missing oxygen atom in amorphous Ga-Zn oxide with an Ga-to-Zn atomic ratio of 1:1, 162-atom sample no. 4
functional: HSE06
remark: a learned potential made the glass; not checked against measurements; the RPA puts such levels lower in energy; corrected for the glass's own relaxation
(+2/0) charge transition level below the conduction band minimum, between the most stable site of each charge state: 0.12 eV

an O vacancy in amorphous In-Zn oxide (In:Zn = 1:1), 162-atom sample no. 2
functional: HSE06
remark: a learned potential made the glass; not checked against measurements; the RPA puts such levels lower in energy
(+2/0) charge transition level below the conduction band minimum, between the most stable site of each charge state: -0.24 eV

O_i defect in amorphous In-Ga-Zn oxide, cation ratio In:Ga:Zn = 5:1:3, at a site where it rests at charge 0 as a peroxide ion, with O bonded to In at 2.17 Å, In at 2.21 Å, and O bonded to Zn at 2.00 Å, Zn at 2.07 Å, Zn at 2.19 Å
functional: DD-PBE0
remark: a learned potential made the glass; not checked against measurements, and a related check on crystals missed; one site in one model
transition level (0/2-) below E_c: 1.24 eV
transition level (0/2-) above E_v: 1.60 eV

oxygen interstitial in a-InGaZnO₄, at a site where it rests at charge 0 as a peroxide ion, with O bonded to Ga at 1.96 Å, Zn at 2.07 Å, In at 2.38 Å, and O bonded to Ga at 2.05 Å, Ga at 2.12 Å, In at 2.38 Å
functional: DD-PBE0
remark: a learned potential made the glass; not checked against measurements, and a related check on crystals missed; a single hole may be bound too weakly; one site in one model; includes a lasting rearrangement of the glass
acceptor level (0/-) below E_c: 1.05 eV
double acceptor level (-/2-) below E_c: 1.97 eV
acceptor level (0/-) above E_v: 2.55 eV
double acceptor level (-/2-) above E_v: 1.63 eV

F on O's site in amorphous In-Ga-Zn oxide (In:Ga:Zn = 1:1:4), at an O site originally bonded to Ga at 1.84 Å, Zn at 1.99 Å, In at 2.18 Å, Zn at 2.25 Å
functional: HSE06
remark: a learned potential made the glass; not checked against measurements; one site in one model; in a larger cell the conduction band may take its electrons
transition level (+/-) below E_c: -0.34 eV

an O vacancy in amorphous In-Ga oxide (In:Ga = 1:5), 180-atom sample no. 1
functional: HSE06 (relaxed in HSE06)
remark: a learned potential made the glass; not checked against measurements; the RPA puts such levels lower in energy
(+2/0) charge transition level below the conduction band minimum, between the most stable site of each charge state: -0.01 eV

freestanding monolayer h-BN with O substituted at the B site
functional: HSE06
remark: the same atoms are lower as another defect; the conduction band edge is a weakly bound state; such values missed their lab check
donor level (+/0) below E_c: 5.35 eV
acceptor level (0/-) below E_c: 2.14 eV

O interstitial in an amorphous Ga-Zn mixed oxide (Ga:Zn = 5:1 by moles of metal), at a site where it rests at charge 0 as a peroxide ion, with O bonded to Ga at 1.84 Å, and O bonded to Ga at 1.87 Å, Ga at 1.93 Å
functional: DD-PBE0
remark: a learned potential made the glass; not checked against measurements, and a related check on crystals missed; one site in one model
transition level (0/2-) below E_c: 2.21 eV
transition level (0/2-) above E_v: 2.48 eV

interstitial O in amorphous In-Ga-Zn oxide (In:Ga:Zn = 4:2:3), at a site where it rests at charge 0 as a peroxide ion, with O bonded to Zn at 1.91 Å, Zn at 2.05 Å, and O bonded to In at 2.13 Å, In at 2.28 Å, In at 2.52 Å
functional: HISS
remark: a learned potential made the glass; not checked against measurements, and a related check on crystals missed; one site in one model
transition level (0/2-) below E_c: 0.45 eV
transition level (0/2-) above E_v: 2.57 eV

N on O's site in amorphous In-Ga-Zn oxide (In:Ga:Zn = 3:1:2), at an O site originally bonded to In at 2.07 Å, In at 2.13 Å, In at 2.15 Å
functional: r2SCAN
remark: a learned potential made the glass; not checked against measurements, and a related check on crystals missed; a single hole may be bound too weakly; one site in one model; includes a lasting rearrangement of the glass
donor level (+/0) below E_c: 0.34 eV
donor level (+/0) above E_v: 0.88 eV

N on O's site in amorphous In-Zn oxide (In:Zn = 1:5), at an O site originally bonded to Zn at 1.94 Å, Zn at 1.94 Å, Zn at 2.03 Å, Zn at 2.14 Å
functional: HSE06 (relaxed in HSE06)
remark: a learned potential made the glass; not checked against measurements, and a related check on crystals missed; the RPA puts such levels lower in energy; one site in one model
transition level (+/-) below E_c: 0.66 eV

an O vacancy in amorphous In-Ga-Zn oxide (In:Ga:Zn = 5:1:6), 162-atom sample no. 7
functional: HSE06 (relaxed in HSE06)
remark: a learned potential made the glass; not checked against measurements; the RPA puts such levels lower in energy; corrected for the glass's own relaxation
(+2/0) charge transition level below the conduction band minimum, between the most stable site of each charge state: -0.48 eV

F on O's site in amorphous In-Ga-Zn oxide (In:Ga:Zn = 2:1:2), at an O site originally bonded to Ga at 1.82 Å, Ga at 1.85 Å, Zn at 1.98 Å
functional: r2SCAN
remark: a learned potential made the glass; not checked against measurements; one site in one model; in a larger cell the conduction band may take its electrons; includes a lasting rearrangement of the glass
transition level (+/-) below E_c: -1.15 eV

an interstitial O2 molecule in amorphous Ga-Zn oxide (Ga:Zn = 2:1), at a site beside a void where it rests at charge 0 as a triplet O2 molecule, with O bonded to Zn at 2.44 Å, and O bonded to no metal
functional: HISS
remark: a learned potential made the glass; not checked against measurements, and a related check on crystals missed; one site in one model
transition level (0/2-) below E_c: 1.22 eV
acceptor level (0/-) below E_c: 1.30 eV
double acceptor level (-/2-) below E_c: 1.14 eV

self-trapped holes (a peroxide at charge +2) in amorphous In-Ga-Zn oxide (In:Ga:Zn = 2:1:1), on atoms within a few Å of an O site at the top of the valence band, originally bonded to Zn at 1.98 Å, In at 2.15 Å, In at 2.17 Å, In at 2.32 Å
functional: r2SCAN
remark: a learned potential made the glass; not checked against measurements, and a related check on crystals missed; a single hole may be bound too weakly; one site in one model; a lower form of another sort isn't counted; the holes would rather be in the valence band
donor level (+/0) below E_c: 1.48 eV
donor level (+/0) above E_v: -0.40 eV

N-doped amorphous In-Ga-O (one N_O, In:Ga = 2:1), at an O site originally bonded to Ga at 1.87 Å, Ga at 1.92 Å, In at 2.24 Å
functional: HSE06
remark: a learned potential made the glass; not checked against measurements, and a related check on crystals missed; a single hole may be bound too weakly; one site in one model; may include the glass's own relaxation
donor level (+/0) below E_c: -0.35 eV
acceptor level (0/-) below E_c: 0.85 eV
donor level (+/0) above E_v: 2.78 eV
acceptor level (0/-) above E_v: 1.59 eV